AM05 gives C1 N4 Zr5 (010) (Immm) (4.6 Å film) a vacuum work function of 1.95 eV.